Calculations on a Ga atom (bonded to 4 O; 3.24 Å from the defect) at an O vacancy holding one H (charge +1; as H on metal; the missing O was bonded to 2 In, 1 Ga and 1 Zn; nearest metals Zn at 2.1 Å, Ga at 2.2 Å, In at 2.6 Å, In at 2.7 Å and Ga at 3.3 Å) in InGaZnO4 (amorphous, low density, 4.75 g/cm³) with DFT (r2SCAN) (remark: not checked against measurements; a learned potential made the glass; without the cell's charged background, about 0.2 eV higher per unit of positive charge; with the core hole its sign may differ) yield an initial-state Ga 1s binding-energy shift (relative to its element's mean in the defect-free film) of -0.10 eV and an initial-state Ga 1s binding-energy shift (relative to the same atom without the defect) of 0.13 eV.
Calculations on a Ga atom (bonded to 4 O; 3.40 Å from the defect) at interstitial H (charge +1; as a hydroxyl; nearest metals Zn at 2.5 Å, Zn at 2.5 Å, Zn at 2.5 Å, In at 2.6 Å and Zn at 3.1 Å) in amorphous multicomponent oxide with In, Ga and Zn cations in a mole ratio of 1:3:6 with DFT (r2SCAN) (remark: not checked against measurements; a learned potential made the glass; without the cell's charged background, about 0.2 eV higher per unit of positive charge; with the core hole its sign may differ) yield an initial-state Ga 1s binding-energy shift (relative to its element's mean in the defect-free film) of -0.07 eV and an initial-state Ga 1s binding-energy shift (relative to the same atom without the defect) of 0.04 eV.
With DFT (r2SCAN), we obtain for a Ga atom (bonded to 5 O; 3.87 Å from the defect) at an O vacancy holding one H (charge -1; as H on metal; the missing O was bonded to 3 Ga; nearest metals Ga at 1.8 Å, Ga at 1.9 Å, Ga at 2.4 Å, Ga at 3.3 Å and Ga at 3.6 Å) in Ga2O3 (amorphous) (remark: not checked against measurements; a learned potential made the glass; metals trap two of the electrons, and in HSE06 such forms are almost never as stable as charge +1; without the cell's charged background, about 0.2 eV higher per unit of positive charge; with the core hole its sign may differ) an initial-state Ga 1s binding-energy shift (relative to its element's mean in the defect-free film) of 0.02 eV and an initial-state Ga 1s binding-energy shift (relative to the same atom without the defect) of 0.28 eV.
Calculations on a Ga atom (bonded to 4 O; 1.99 Å from the defect) at an O vacancy holding one H (charge +1; as H on metal; the missing O was bonded to 3 Ga; nearest metals Ga at 1.7 Å, Ga at 1.9 Å, Ga at 2.0 Å, Zn at 3.5 Å and Zn at 3.5 Å) in amorphous multicomponent oxide with In, Ga and Zn cations in a mole ratio of 1:3:2 with DFT (r2SCAN) (remark: not checked against measurements; a learned potential made the glass; without the cell's charged background, about 0.2 eV higher per unit of positive charge; with the core hole its sign may differ) yield an initial-state Ga 1s binding-energy shift (relative to its element's mean in the defect-free film) of 0.40 eV and an initial-state Ga 1s binding-energy shift (relative to the same atom without the defect) of 0.26 eV.
Calculations on a Ga atom (bonded to 5 O; 3.74 Å from the defect) at an O vacancy holding one H (charge -1; as H on metal; the missing O was bonded to 3 In and 1 Zn; nearest metals In at 2.2 Å, In at 2.2 Å, Zn at 2.3 Å, In at 2.3 Å and Ga at 3.2 Å) in amorphous In-Ga-Zn oxide (In:Ga:Zn = 4:2:3) with DFT (r2SCAN) (remark: not checked against measurements; a learned potential made the glass; it may ionize in a larger cell; metals trap two of the electrons, and in HSE06 such forms are almost never as stable as charge +1; without the cell's charged background, about 0.2 eV higher per unit of positive charge; with the core hole its sign may differ) yield an initial-state Ga 1s binding-energy shift (relative to its element's mean in the defect-free film) of -0.07 eV and an initial-state Ga 1s binding-energy shift (relative to the same atom without the defect) of 0.13 eV.
Calculations on a Ga atom (bonded to 4 O; 3.69 Å from the defect) at an O vacancy (charge 0; the missing O was bonded to 2 In and 1 Ga; nearest metals In at 1.6 Å, In at 1.8 Å, Ga at 2.2 Å, Ga at 3.6 Å and Ga at 3.7 Å) in amorphous In-Ga oxide (In:Ga = 1:1) with DFT (r2SCAN) (remark: not checked against measurements; a learned potential made the glass; with the core hole its sign may differ) yield an initial-state Ga 1s binding-energy shift (relative to its element's mean in the defect-free film) of 0.06 eV and an initial-state Ga 1s binding-energy shift (relative to the same atom without the defect) of -0.11 eV.
Calculations on a Ga atom (bonded to 5 O; 2.75 Å from the defect) at interstitial H (charge -1; as a hydroxyl; nearest metals Ga at 2.5 Å, Ga at 2.6 Å, Ga at 2.6 Å, Ga at 2.7 Å and Ga at 2.8 Å) in gallium zinc oxide (amorphous, 5 Ga per 1 Zn) with DFT (r2SCAN) (remark: not checked against measurements; a learned potential made the glass; metals trap two of the electrons, and in HSE06 such forms are almost never as stable as charge +1; without the cell's charged background, about 0.2 eV higher per unit of positive charge; with the core hole its sign may differ) yield an initial-state Ga 1s binding-energy shift (relative to its element's mean in the defect-free film) of 0.40 eV and an initial-state Ga 1s binding-energy shift (relative to the same atom without the defect) of 0.38 eV.
Calculations on a Ga atom (bonded to 4 O; to 5 O without the defect; 2.17 Å from the defect) at an O vacancy (charge 0; the missing O was bonded to 2 In and 2 Ga; nearest metals In at 1.9 Å, Ga at 2.2 Å, In at 2.3 Å, Ga at 2.4 Å and In at 2.9 Å) in amorphous multicomponent oxide with In, Ga and Zn cations in a mole ratio of 3:2:1 with DFT (r2SCAN) (remark: not checked against measurements; a learned potential made the glass; with the core hole its sign may differ) yield an initial-state Ga 1s binding-energy shift (relative to its element's mean in the defect-free film) of 0.68 eV and an initial-state Ga 1s binding-energy shift (relative to the same atom without the defect) of 0.23 eV.